Simulation summary

Within GGA-PBEsol, Hf2GePtS8 in C2/m is found to have a bulk modulus of 45 GPa.

Co5Al2In in I4/mmm was studied in MACE-MPA-0 (machine-learned potential), where its bulk modulus equals 169 GPa.